Computed values

| compound | space group | case | theory | remark | result |
|---|---|---|---|---|---|
| diamond cubic elemental silicon | Fd-3m, No. 227 | substitutional Te paired with substitutional Se, charge 0, atom: Si with 3 Si at 2.33 to 2.34 Å and 1 Te at 2.57 Å, 2.6 Å from the defect | r2SCAN ΔSCF | such values missed their lab check; one k-point can split like atoms by about 0.3 eV; the frozen core may make Si's shifts 10 to 20% too large | initial-state component of the silicon 2p XPS chemical shift, referenced to the defect-free host 0.57 eV |
| SiO2/Si3N4 | - | Si atom (bonded to 4 N at 1.66 to 1.85 Å; 2.8 Å from the defect's centre; 4.5 Å into the amorphous Si3N4 from the other interface) at a Si dangling bond (backed by three N) with Sb in place of the Si (charge +1; spin moment 1 μB; 6.7 Å into the amorphous Si3N4 from the interface) in a stack | PBEsol ΔSCF on HSE06 geometries | atoms' shifts narrowly missed their lab check; one small model of the interface; the frozen core made Si's shifts 12% too large in test molecules | Si 2p binding-energy shift excluding final-state screening, vs. the same atom with no defect 0.45 eV; screening part of the defect-induced Si 2p core-level shift (same atom, with vs. without the defect) -0.23 eV |